Formula  Space group  System  Functional  Result
Sc2AlN3  I4/mmm  +2.25% uniaxial strain along [001]  DFT-HSE06  lattice constant a 3.093 Å; lattice constant c 13.28 Å; density 4.153 g/cm³; mean distance to the nearest neighbour 2.125 Å; shortest distance from Al to its first shell of neighbours 2.108 Å; longest distance from Al to its first shell of neighbours 2.187 Å
tetragonal WIrO4  I41md  -  r²SCAN+SOC  net moment 0.16 μB/atom